DFT results

At the r2SCAN level, K4H5AsO16S3 (P-1, No. 2) shows an occupation n_3p per K atom of 6.0, an occupied K 3p band center relative to the valence band maximum of -10.80 eV, an occupation n_1s per H atom of 0.4, an occupied H 1s band center relative to the valence band maximum of -7.78 eV, an occupation n_4s per As atom of 0.6 and an occupied As 4s band center relative to the valence band maximum of -9.71 eV.
According to r²SCAN+rVV10, Cu2Cs3Cl7 (Ccce, No. 68) has a m_e*[001] of 5.1 m0 and an electron effective mass along the a axis of 5.4 m0.